Calculated properties

Br4Cl2NiRb2 (space group I4/mmm, no. 139), neutral interstitial Ni (Ni_{i}), 36-atom cell by r²SCAN → largest displacement magnitude among host-lattice atoms 0.464 Å
cesium metazirconate (space group Cmcm, no. 63), neutral interstitial O (O_{i}), 36-atom cell by r²SCAN → largest displacement magnitude among host-lattice atoms 0.746 Å
Fr2LiAlF6 (space group P-3m1), neutral F interstitial, 30-atom cell by HSE → largest displacement magnitude among host-lattice atoms 0.246 Å
GeSe10Sn4 (space group P-3m1, no. 164), neutral Li interstitial (Li_{i}), 45-atom cell by r²SCAN+D3(BJ) → largest displacement magnitude among host-lattice atoms 0.177 Å
breathing pyrochlore Cr4CuGaS8, neutral interstitial Cu (Cu_{i}), 28-atom cell by r²SCAN (remark: not the ground state) → largest displacement magnitude among host-lattice atoms 0.241 Å
As2NaPtRb (space group C2/c, no. 15), neutral interstitial As (As_{i}), 30-atom cell by r²SCAN → largest displacement magnitude among host-lattice atoms 0.664 Å
GaPd2SrZn (space group I-4m2, no. 119), neutral interstitial Ga (Ga_{i}), 25-atom cell by r²SCAN → largest displacement magnitude among host-lattice atoms 2.590 Å
CuRh4Sb3Sr2 (space group P-4m2, no. 115), neutral H interstitial (H_{i}), 30-atom cell by r²SCAN → largest displacement magnitude among host-lattice atoms 0.123 Å
Co5Ge (space group Cmmm, no. 65), neutral O interstitial (O_{i}), 36-atom cell by r²SCAN → largest displacement magnitude among host-lattice atoms 0.276 Å
Hf3NbS8 (space group P-3m1), neutral Nb interstitial, 36-atom cell by r²SCAN+D3(BJ) (remark: doubtful: the result may have an error that comes from the set-up or the analysis) → largest displacement magnitude among host-lattice atoms 1.704 Å
AsBiPd5 (space group P4/mmm, no. 123), neutral Bi-on-Pd antisite (Bi_{Pd}) (11-fold site), 28-atom cell by r²SCAN → largest displacement magnitude among host-lattice atoms 0.271 Å
Rh5Sr2Zn5 (space group Pmmm, no. 47), neutral Ar interstitial (Ar_{i}), 24-atom cell by r²SCAN → largest displacement magnitude among host-lattice atoms 0.562 Å
SrCaNI (space group R3m), neutral Ca interstitial, 28-atom cell by r²SCAN → largest displacement magnitude among host-lattice atoms 0.554 Å
Cr3GaSe8Ti (space group R3m, no. 160), neutral interstitial Se (Se_{i}), 26-atom cell by r²SCAN → largest displacement magnitude among host-lattice atoms 1.206 Å
CuS3SeSn2 (space group R-3m, no. 166), neutral Sn-on-S antisite (Sn_{S}), 28-atom cell by r²SCAN → largest displacement magnitude among host-lattice atoms 0.483 Å
BiHf2NaO6 (space group Imm2, no. 44), neutral interstitial Na (Na_{i}), 30-atom cell by r²SCAN → largest displacement magnitude among host-lattice atoms 1.069 Å
Au14MgMn (space group P4/mmm, no. 123), neutral O interstitial (O_{i}), 32-atom cell by r²SCAN → largest displacement magnitude among host-lattice atoms 0.367 Å
In7Pd2Sc (space group I4/mmm, no. 139), neutral C interstitial (C_{i}), 30-atom cell by r²SCAN → largest displacement magnitude among host-lattice atoms 0.132 Å
Sc3Ru2Ni (space group P4/mmm), neutral H interstitial, 24-atom cell by r²SCAN → largest displacement magnitude among host-lattice atoms 0.103 Å
Sc5Te2 (space group Cmcm, no. 63), neutral interstitial Te (Te_{i}), 28-atom cell by r²SCAN → largest displacement magnitude among host-lattice atoms 0.828 Å
Hf4N3Si (space group P6_3/mmc, no. 194), neutral He interstitial (He_{i}), 64-atom cell by r²SCAN → largest displacement magnitude among host-lattice atoms 0.357 Å
Cd5S2Se4Zn (space group Cm, no. 8), neutral interstitial Zn (Zn_{i}), 36-atom cell by r²SCAN → largest displacement magnitude among host-lattice atoms 0.077 Å
La2Pd6B (space group P-3m1), neutral B interstitial, 27-atom cell by r²SCAN → largest displacement magnitude among host-lattice atoms 0.348 Å
B3CsH3 (space group Fm-3m, no. 225), neutral Cu interstitial (Cu_{i}), 28-atom cell by r²SCAN → largest displacement magnitude among host-lattice atoms 0.529 Å